Computed values

GeNiZr (P-62m) by r²SCAN -> area-averaged γ of the equilibrium crystal shape (ECS) 1.642 J/m², equilibrium crystal shape (ECS) flatness 1.03, degree of elongation of the equilibrium particle shape 1, sphericity of the equilibrium crystal shape 0.94, energy of formation of a 5 nm nanocrystal -0.494 eV per atom
CuAu-type CuGaSe2 by r²SCAN+rVV10 -> area-averaged γ of the equilibrium crystal shape (ECS) 0.57 J/m², area fraction of the dominant facet family in the Wulff shape 69 %, equilibrium crystal shape (ECS) flatness 1.3, degree of elongation of the equilibrium particle shape 1, sphericity of the equilibrium crystal shape 0.91, energy of formation of a 5 nm nanocrystal -0.448 eV per atom
Fe3Zn (Fm-3m) by r²SCAN -> area-averaged γ of the equilibrium crystal shape (ECS) 2.09 J/m², equilibrium crystal shape (ECS) flatness 1, degree of elongation of the equilibrium particle shape 1, sphericity of the equilibrium crystal shape 0.98, energy of formation of a 5 nm nanocrystal 0.240 eV per atom
Hg4Se3Te (I-42m) by r²SCAN+rVV10 -> area-averaged γ of the equilibrium crystal shape (ECS) 0.287 J/m², area fraction of the dominant facet family in the Wulff shape 40 %, equilibrium crystal shape (ECS) flatness 1.23, degree of elongation of the equilibrium particle shape 1, sphericity of the equilibrium crystal shape 0.93, energy of formation of a 5 nm nanocrystal -0.137 eV per atom
La2S5Sn (Pbam) by GGA-PBEsol -> area-averaged γ of the equilibrium crystal shape (ECS) 0.61 J/m², area fraction of the dominant facet family in the Wulff shape 46 %, equilibrium crystal shape (ECS) flatness 1.308, degree of elongation of the equilibrium particle shape 1.1, sphericity of the equilibrium crystal shape 0.92, energy of formation of a 5 nm nanocrystal -1.495 eV per atom
As4HgMgSi2 (I-42m) by r²SCAN+rVV10 (remark: with most of the surface rearranged) -> area-averaged γ of the equilibrium crystal shape (ECS) 0.65 J/m², area fraction of the dominant facet family in the Wulff shape 47 %, equilibrium crystal shape (ECS) flatness 1, degree of elongation of the equilibrium particle shape 1.04, sphericity of the equilibrium crystal shape 0.96, energy of formation of a 5 nm nanocrystal -0.023 eV per atom
rock-salt NZr by GGA-PBEsol -> area-averaged γ of the equilibrium crystal shape (ECS) 1.637 J/m², area fraction of the dominant facet family in the Wulff shape 99 %, equilibrium crystal shape (ECS) flatness 1, degree of elongation of the equilibrium particle shape 1, energy of formation of a 5 nm nanocrystal -1.754 eV per atom
Ta2Te (P2_1/m) by r²SCAN -> area-averaged γ of the equilibrium crystal shape (ECS) 0.597 J/m², area fraction of the dominant facet family in the Wulff shape 34 %, equilibrium crystal shape (ECS) flatness 1.21, degree of elongation of the equilibrium particle shape 2.33, sphericity of the equilibrium crystal shape 0.79, energy of formation of a 5 nm nanocrystal 0.117 eV per atom
AuZr3 (Pm-3m) by r²SCAN -> area-averaged γ of the equilibrium crystal shape (ECS) 1.709 J/m², equilibrium crystal shape (ECS) flatness 1, degree of elongation of the equilibrium particle shape 1, sphericity of the equilibrium crystal shape 0.98, energy of formation of a 5 nm nanocrystal 0.025 eV per atom
Ag2BeS4Si (I-4), face: (0 0 1) by r²SCAN -> area-averaged γ of the equilibrium crystal shape (ECS) 0.50 J/m², area fraction of the dominant facet family in the Wulff shape 64 %, equilibrium crystal shape (ECS) flatness 1, degree of elongation of the equilibrium particle shape 1.1, sphericity of the equilibrium crystal shape 0.93, energy of formation of a 5 nm nanocrystal -0.584 eV per atom
HfO4Sn (P2/c) by r²SCAN -> area-averaged γ of the equilibrium crystal shape (ECS) 1.477 J/m², area fraction of the dominant facet family in the Wulff shape 29 %, equilibrium crystal shape (ECS) flatness 1.05, degree of elongation of the equilibrium particle shape 1.09, sphericity of the equilibrium crystal shape 0.93, energy of formation of a 5 nm nanocrystal -2.662 eV per atom
CrGaO3 (R-3) by r²SCAN -> area-averaged γ of the equilibrium crystal shape (ECS) 1.57 J/m², area fraction of the dominant facet family in the Wulff shape 40 %, equilibrium crystal shape (ECS) flatness 1.41, degree of elongation of the equilibrium particle shape 1, sphericity of the equilibrium crystal shape 0.91, energy of formation of a 5 nm nanocrystal -2.118 eV per atom
beta-WB (Cmcm) by r²SCAN -> area-averaged γ of the equilibrium crystal shape (ECS) 2.431 J/m², area fraction of the dominant facet family in the Wulff shape 65 %, equilibrium crystal shape (ECS) flatness 1.06, degree of elongation of the equilibrium particle shape 1.05, sphericity of the equilibrium crystal shape 0.90, energy of formation of a 5 nm nanocrystal -0.155 eV per atom
CaPt2Zn2 (I4/mmm) by r²SCAN+rVV10 -> area-averaged γ of the equilibrium crystal shape (ECS) 1.306 J/m², area fraction of the dominant facet family in the Wulff shape 39 %, equilibrium crystal shape (ECS) flatness 1, degree of elongation of the equilibrium particle shape 1.07, sphericity of the equilibrium crystal shape 0.95, energy of formation of a 5 nm nanocrystal -0.530 eV per atom
AuLaTl2 (Cmcm) by r²SCAN+rVV10 -> area-averaged γ of the equilibrium crystal shape (ECS) 0.848 J/m², area fraction of the dominant facet family in the Wulff shape 32 %, equilibrium crystal shape (ECS) flatness 1.14, degree of elongation of the equilibrium particle shape 1.14, sphericity of the equilibrium crystal shape 0.95, energy of formation of a 5 nm nanocrystal -0.325 eV per atom
Dy2Ga2Al (Immm) by r²SCAN -> area-averaged γ of the equilibrium crystal shape (ECS) 1.14 J/m², area fraction of the dominant facet family in the Wulff shape 49 %, equilibrium crystal shape (ECS) flatness 1.104, degree of elongation of the equilibrium particle shape 1.1, sphericity of the equilibrium crystal shape 0.94, energy of formation of a 5 nm nanocrystal -0.459 eV per atom
Ir3Mg2Ta (P-3m1) by r²SCAN -> area-averaged γ of the equilibrium crystal shape (ECS) 2.36 J/m², area fraction of the dominant facet family in the Wulff shape 28 %, equilibrium crystal shape (ECS) flatness 1.04, degree of elongation of the equilibrium particle shape 1, sphericity of the equilibrium crystal shape 0.96, energy of formation of a 5 nm nanocrystal -0.376 eV per atom
ZnRuO4 (Cmmm) by r²SCAN -> area-averaged γ of the equilibrium crystal shape (ECS) 0.72 J/m², area fraction of the dominant facet family in the Wulff shape 58.1 %, equilibrium crystal shape (ECS) flatness 1.11, degree of elongation of the equilibrium particle shape 1.11, sphericity of the equilibrium crystal shape 0.91, energy of formation of a 5 nm nanocrystal -1.030 eV per atom
Mn2Ir (I4/mmm) by r²SCAN -> area-averaged γ of the equilibrium crystal shape (ECS) 2.20 J/m², area fraction of the dominant facet family in the Wulff shape 39 %, equilibrium crystal shape (ECS) flatness 1.05, degree of elongation of the equilibrium particle shape 1, sphericity of the equilibrium crystal shape 0.93, energy of formation of a 5 nm nanocrystal -0.138 eV per atom
Hf6Zr3N (R-3m) by r²SCAN+rVV10 -> area-averaged γ of the equilibrium crystal shape (ECS) 2.18 J/m², area fraction of the dominant facet family in the Wulff shape 26 %, equilibrium crystal shape (ECS) flatness 1, degree of elongation of the equilibrium particle shape 1.06, sphericity of the equilibrium crystal shape 0.96, energy of formation of a 5 nm nanocrystal -0.079 eV per atom
S4V3 (P6_3/m), face: (0 0 1) by GGA-PBEsol -> area-averaged γ of the equilibrium crystal shape (ECS) 0.85 J/m², area fraction of the dominant facet family in the Wulff shape 71 %, equilibrium crystal shape (ECS) flatness 1, degree of elongation of the equilibrium particle shape 1.05, sphericity of the equilibrium crystal shape 0.94, energy of formation of a 5 nm nanocrystal -1.031 eV per atom
AlB2BiO6 (R-3) by r²SCAN -> area-averaged γ of the equilibrium crystal shape (ECS) 0.67 J/m², area fraction of the dominant facet family in the Wulff shape 86 %, equilibrium crystal shape (ECS) flatness 1.45, degree of elongation of the equilibrium particle shape 1, sphericity of the equilibrium crystal shape 0.84, energy of formation of a 5 nm nanocrystal -2.420 eV per atom
MnFe2Co3 (P-3m1) by r²SCAN -> area-averaged γ of the equilibrium crystal shape (ECS) 2.80 J/m², area fraction of the dominant facet family in the Wulff shape 17 %, equilibrium crystal shape (ECS) flatness 1, degree of elongation of the equilibrium particle shape 1.01, sphericity of the equilibrium crystal shape 0.98, energy of formation of a 5 nm nanocrystal 0.019 eV per atom
Cu27Se20 (P-4) by r²SCAN+rVV10 (remark: with most of the surface rearranged) -> area-averaged γ of the equilibrium crystal shape (ECS) 0.49 J/m², equilibrium crystal shape (ECS) flatness 1, degree of elongation of the equilibrium particle shape 1, sphericity of the equilibrium crystal shape 0.91, energy of formation of a 5 nm nanocrystal -0.092 eV per atom